Within the study of adsorption in HSE06 (starting from r2SCAN's structures), tetragonal Cd₅OS₄ (1110) [No. 119] (remark: at this coverage) is found to have a DFT-HSE06 adsorption energy of atomic hydrogen of -0.32 eV. tetragonal YRh₃Sb (001) [No. 107] was studied in the study of adsorption in HSE06 (starting from r2SCAN's structures), where its DFT-HSE06 adsorption energy of atomic hydrogen equals -0.952 eV.